Computed values

## tetragonal intermetallic VNi₁₂Al₃ (space group P4/mmm)
r²SCAN+SOC results
anisotropy constant K: 0.14 MJ/m³
magnetocrystalline anisotropy (MCA): 0.030 meV per magnetic atom

## trigonal Ba₂NiFe₁₀Sn₂O₂₂ (space group P-3m1)
r2SCAN results
mean-field critical temperature: 760 K
paramagnetic Curie–Weiss temperature: -813 K

## orthorhombic Zr₃PdPt₂ZnGa₂ (space group Amm2)
r2SCAN results
V_zz(Pt): 38.4 ×10²¹ V/m²
Pt quadrupolar asymmetry parameter η_Q: 0.16

## rhombohedral scandium indium oxide (ScInO₃) (space group R-3), Sc self-interstitial, in the growth that favours it most
r²SCAN with HSE06 band edges results
remark: further charges may be stable
formation energy ΔE_f with the Fermi level at the center of the bandgap: 1.38 eV

## Cs2LiMnCl6 (space group C2/m)
r²SCAN+SOC results
Mn orbital moment for magnetization along the b axis: 0.005 μ_B

## BaHfN2 (space group P4/nmm), interstitial Ba, in the growth that favours it most
r²SCAN with HSE06 band edges results
remark: further charges may be stable
formation energy at the VBM for charge state +2: -0.10 eV
formation energy at the VBM for charge state +1: 2.17 eV
formation energy at the VBM for charge state 0: 4.45 eV

## rhombohedral intermetallic Ba₁₂IrAu₆ (space group R-3)
r2SCAN results
V_zz(Ir): -7.10 ×10²¹ V/m²
Ir quadrupolar asymmetry parameter η_Q: 0.00
magnitude of C_Q(Ir): 140 MHz
highest NQR transition frequency for Ir: 70.0 MHz
V_zz(Au): 13.6 ×10²¹ V/m²
Au quadrupolar asymmetry parameter η_Q: 0.77

## CaCuN (space group P42/mmc)
HSE06+SOC results
undoped conductivity σ along lattice vector a divided by scattering time τ at 900 K: 0.0092 ×10¹⁸ per Ω m s
c-axis electrical conductivity per relaxation time σ/τ of the undoped material at 900 K: 0.00079 ×10¹⁸ per Ω m s

## tetragonal intermetallic Mn₄Ni₁₅Al (space group P4/mmm)
r²SCAN+SOC results
anisotropy constant K: -0.12 MJ/m³
magnetocrystalline anisotropy (MCA): -0.0091 meV per magnetic atom

## tetragonal intermetallic MnNi₉Ga₂ (space group P4/mmm)
r²SCAN+SOC results
anisotropy constant K: -0.11 MJ/m³
magnetocrystalline anisotropy (MCA): -0.016 meV per magnetic atom

## monoclinic intermetallic Ni₃Pt₄Zn₂ (space group C2/m)
r²SCAN+SOC results
anisotropy constant K: 2.67 MJ/m³
magnetocrystalline anisotropy (MCA): 0.67 meV per magnetic atom
anisotropy field B_a: 25 T
dimensionless magnetic hardness (κ): 6.82
theoretical (BH)_max: 14 kJ/m³

## monoclinic copper chromium oxide (CuCr₃O₈) (space group C2/m)
HSE06 results
maximum absolute local magnetic moment on Cr (atomic-sphere integration): 2.41 μ_B
maximum absolute local magnetic moment on Cu (atomic-sphere integration): 0.65 μ_B
maximum absolute local magnetic moment on O (atomic-sphere integration): 0.10 μ_B

## orthorhombic iridium zinc silicide (Ir₂ZnSi) (space group Cmcm), Ir-193 Moessbauer spectrometry
r2SCAN results
electric quadrupole splitting at the iridium nucleus: 1.10 mm/s
V_zz(Ir): 7.03 ×10²¹ V/m²
Ir quadrupolar asymmetry parameter η_Q: 0.28

## cubic Zn₄P₆ON₁₂ (space group I-43m), at 600 K
r2SCAN results
frequency ω at which the normalized cumulative κ_L reaches 50%: 70 cm⁻¹
frequency ω at which the normalized cumulative κ_L reaches 90%: 199 cm⁻¹

## SrHgSiS4 (space group Ama2)
r²SCAN+rVV10 results
magnitude of C_Q(Hg): 254 MHz
highest NQR transition frequency for Hg: 128 MHz

## hexagonal intermetallic BaAuGa (space group P6₃/mmc)
r2SCAN results
Ga quadrupolar asymmetry parameter η_Q: 0.00

## CsSm(CO3)2 (space group C2/c), Tm on Sm's site, in the growth that favours it most
r²SCAN with HSE06 band edges results
formation energy ΔE_f with the Fermi level at the center of the bandgap: 0.18 eV

## orthorhombic silver manganese fluoride (Ag₃MnF₈) (space group C222)
HSE06 results
maximum absolute local magnetic moment on Mn (atomic-sphere integration): 2.69 μ_B
maximum absolute local magnetic moment on Ag (atomic-sphere integration): 0.31 μ_B
maximum absolute local magnetic moment on F (atomic-sphere integration): 0.14 μ_B

## cubic barium calcium ruthenium oxide (Ba₂CaRuO₆) (space group Fm-3m)
HSE06 results
calculated VBM–CBM gap: 0.96 eV

## monoclinic gold vanadium oxide (AuVO₄) (space group Cc), Au-197 Moessbauer spectrometry
r²SCAN+rVV10 results
electric quadrupole splitting at the gold nucleus: -1.15 mm/s
V_zz(Au): -9.87 ×10²¹ V/m²
Au quadrupolar asymmetry parameter η_Q: 0.77

## C15 CePt₂
B3LYP results
magnetization M: 0.35 μB per atom

## tetragonal Cu₂InBSe₄ (space group I-4), H at an interstitial site
HSE06 results
(+/-) charge transition level above the VBM: 0.66 eV
(+/-) charge transition level below the CBM: 1.06 eV

## tetragonal plutonium antimonide (PuSb) (space group P4/mmm)
r²SCAN+rVV10 results
free-carrier plasma frequency: 3.99 eV
root-mean-square Fermi velocity: 3.96 ×10⁵ m/s
ρ·λ: 18.7 ×10⁻¹⁶ Ω m²
lowest plasma frequency ω_p: 1.74 eV
ħω_p (max): 6.46 eV
ρ_0λ along the best axis: 10.3 ×10⁻¹⁶ Ω m²

## perovskite NaOsO₃, Os-189 Moessbauer spectrometry
r2SCAN results
Os Mössbauer quadrupole coupling constant e²qQ: -0.86 mm/s
V_zz(Os): -1.21 ×10²¹ V/m²
Os quadrupolar asymmetry parameter η_Q: 0.80